Simulation summary

Task: estimate the GGA-PBEsol result for the (110) facet of Zr$_{2}$RuPd (space group P4/mmm) (6.8 Å slab).
Answer: work function 4.05 eV

Task: estimate the r²SCAN result for the (11-20) surface of Hf4GaAsN2 (space group P-6m2) (8.2 Å film).
Answer: work function 3.47 eV